Compound & Symmetry & System & Functional & Remark & Result \\
\hline
C15b MgCu$_{4}$Sn & - & - & r2SCAN meta-GGA & doubtful & average DOS within approximately ±0.2 eV of the Fermi level 0.140 states/eV per atom \\
Ti-W compound TiW & P4/mmm, #123 & - & PW91 & - & average DOS within approximately ±0.2 eV of the Fermi level 1.203 states/eV per atom; Fermi velocity averaged over the Fermi surface 3.914 10⁵ m/s; spin polarization near the Fermi level -2.53 %; maximum atom-resolved spin moment 0.301 Bohr magnetons \\
NbWS$_{2}$Se$_{2}$ & - & 2D form, ε$_{biax}$ = +0.8% in plane & DFT (PBE) & - & average DOS within approximately ±0.2 eV of the Fermi level 0.500 states/eV per atom; strain energy 1.593 meV per atom; mean in-plane stress (σ$_{xx}$ + σ$_{yy}$)/2 (negative in compression) 1.108 N/m \\
titanium zirconium nitride (TiZrN$_{2}$) & P$\bar{6}$m2, #187 & - & revTPSS & - & average DOS within approximately ±0.2 eV of the Fermi level 0.258 states/eV per atom; Fermi velocity averaged over the Fermi surface 5.540 10⁵ m/s \\
Ni-Au-Sn compound NiAuSn$_{8}$ & C222, #21 & biaxial ε$_{∥}$ = +1%, (001) plane & DFT (PBEsol) & - & average DOS within approximately ±0.2 eV of the Fermi level 0.409 states/eV per atom; ⟨σ$_{∥}$⟩ (tension positive) 1.253 GPa \\
tantalum titanium silicide (TaTiSi$_{4}$) & F222, #22 & - & r2SCAN meta-GGA & - & average DOS within approximately ±0.2 eV of the Fermi level 0.246 states/eV per atom \\
Pt$_{3}$NiGeSi$_{3}$ & Pm, #6 & at 8 gigapascals & r2SCAN meta-GGA & - & average DOS within approximately ±0.2 eV of the Fermi level 0.247 states/eV per atom \\
strontium niobium titanium oxide (Sr$_{2}$NbTiO$_{6}$) & P4/mmm, #123 & uniaxial strain ε = -1% along [001] & DFT (PBE) & - & average DOS within approximately ±0.2 eV of the Fermi level 0.206 states/eV per atom; strain energy 1.193 meV per atom; σ (uniaxial, tension positive) -3.024 GPa \\
Ti5Nb3 & Pm & - & DFT-LDA & - & average DOS within approximately ±0.2 eV of the Fermi level 1.231 states/eV per atom \\
In-Al-Bi compound InAlBi$_{2}$ & Pmmm, #47 & applied [001]–[100] shear of +5.4% & PBEsol+D3 & - & average DOS within approximately ±0.2 eV of the Fermi level 0.457 states/eV per atom; Fermi velocity averaged over the Fermi surface 9.486 10⁵ m/s \\
AuCuSn8 & C222 & - & AM05 & - & average DOS within approximately ±0.2 eV of the Fermi level 0.416 states/eV per atom \\
MgHg2ZnO4 & Pmmm & at 16 GPa & DFT (PBE) & - & average DOS within approximately ±0.2 eV of the Fermi level 0.149 states/eV per atom \\
Ag-Cu-Sn compound Ag$_{2}$CuSn & P3m1, #156 & at 2.5 gigapascals & DFT (PBE) & - & average DOS within approximately ±0.2 eV of the Fermi level 0.317 states/eV per atom \\
NbMoN2 & P-3m1 & at 10 GPa & DFT-LDA & - & average DOS within approximately ±0.2 eV of the Fermi level 0.389 states/eV per atom; Fermi velocity averaged over the Fermi surface 6.153 10⁵ m/s \\
PbSiGe$_{2}$ & P3m1, #156 & - & r2SCAN meta-GGA & - & average DOS within approximately ±0.2 eV of the Fermi level 0.159 states/eV per atom \\
potassium lanthanum tantalum oxide (KLaTa$_{2}$O$_{6}$) & P4/mmm, #123 & - & DFT (PBE) & - & average DOS within approximately ±0.2 eV of the Fermi level 0.293 states/eV per atom \\
Ti$_{3}$NbSi$_{2}$C$_{2}$ & Pmmm, #47 & at 16 gigapascals & DFT (PBEsol) & - & average DOS within approximately ±0.2 eV of the Fermi level 0.406 states/eV per atom \\
BaEuNi4P4 & C2/m & +2.4% biaxial strain in the (100) plane, other dimensions held & DFT (PBEsol) & doubtful & average DOS within approximately ±0.2 eV of the Fermi level 0.874 states/eV per atom; spin polarization near the Fermi level 19.79 % \\
CrMoN2 & Pmm2 & - & DFT-LDA & - & average DOS within approximately ±0.2 eV of the Fermi level 0.601 states/eV per atom; Fermi velocity averaged over the Fermi surface 3.646 10⁵ m/s \\
La-Ag-Mg-In compound La$_{2}$Ag$_{4}$MgIn & P4/mmm, #123 & - & DFT (PBE) & - & average DOS within approximately ±0.2 eV of the Fermi level 0.736 states/eV per atom \\
rock-salt niobium(IV) carbide & - & - & DFT-LDA & - & average DOS within approximately ±0.2 eV of the Fermi level 0.373 states/eV per atom; Fermi velocity averaged over the Fermi surface 7.990 10⁵ m/s \\
AgLiH$_{2}$O$_{2}$ & Pm, #6 & at 8 gigapascals & RPBE & - & average DOS within approximately ±0.2 eV of the Fermi level 0.018 states/eV per atom \\
Ga-Al compound GaAl$_{2}$ & I4/mmm, #139 & - & PBE+D3 & - & average DOS within approximately ±0.2 eV of the Fermi level 0.397 states/eV per atom \\
Co-Ag compound CoAg & P$\bar{6}$m2, #187 & uniaxial strain ε = -1.2% along [1$\bar{1}$00] & DFT (PBE) & - & average DOS within approximately ±0.2 eV of the Fermi level 1.039 states/eV per atom; Fermi velocity averaged over the Fermi surface 3.258 10⁵ m/s; spin polarization near the Fermi level -71.24 %; maximum atom-resolved spin moment 1.820 Bohr magnetons \\
tantalum vanadium molybdenum carbide (TaVMoC$_{2}$) & R3m, #160 & uniaxial strain ε = +4.5% along [1$\bar{1}$00] & r2SCAN meta-GGA & - & average DOS within approximately ±0.2 eV of the Fermi level 0.622 states/eV per atom; strain energy 23.86 meV per atom; σ (uniaxial, tension positive) 14.84 GPa \\
titanium monosilicide & Fm$\bar{3}$m, #225 & - & r2SCAN meta-GGA & - & average DOS within approximately ±0.2 eV of the Fermi level 0.242 states/eV per atom; Fermi velocity averaged over the Fermi surface 3.707 10⁵ m/s \\
Pt3PdGeSi3 & Pm & +1.6% biaxial strain in the (001) plane, other dimensions held & RPBE & - & average DOS within approximately ±0.2 eV of the Fermi level 0.266 states/eV per atom \\
GaBAs$_{2}$ & P3m1, #156 & - & DFT (PBEsol) & - & average DOS within approximately ±0.2 eV of the Fermi level 0.060 states/eV per atom; Hill-averaged shear modulus G$_{H}$ 59.72 GPa; Young's modulus (Voigt–Reuss–Hill average) 147.2 GPa; stiffness matrix element C11 166.7 GPa; stiffness matrix element C12 53.32 GPa; stiffness matrix element C13 36.54 GPa \\
In-Al compound InAl & Pm$\bar{3}$m, #221 & - & DFT (PBE) & - & average DOS within approximately ±0.2 eV of the Fermi level 0.463 states/eV per atom; stiffness matrix element C11 40.15 GPa; stiffness matrix element C12 50.29 GPa; stiffness matrix element C44 13.67 GPa \\
C15 MgCu$_{2}$ & - & at 10 gigapascals & r2SCAN meta-GGA & - & average DOS within approximately ±0.2 eV of the Fermi level 0.395 states/eV per atom \\
titanium iridium platinum boride (Ti$_{2}$Ir$_{3}$Pt$_{3}$B$_{2}$) & P4mm, #99 & - & r2SCAN+SOC & - & average DOS within approximately ±0.2 eV of the Fermi level 0.462 states/eV per atom \\
Fe-Co-Ni compound FeCo$_{2}$Ni$_{3}$ & P2/m, #10 & ε$_{biax}$ = +1.5% in the (001) plane, all other strains zero & DFT-LDA & - & average DOS within approximately ±0.2 eV of the Fermi level 1.099 states/eV per atom; spin polarization near the Fermi level -63.52 %; maximum atom-resolved spin moment 2.455 Bohr magnetons; strain energy 8.123 meV per atom; ⟨σ$_{∥}$⟩ (tension positive) 8.442 GPa \\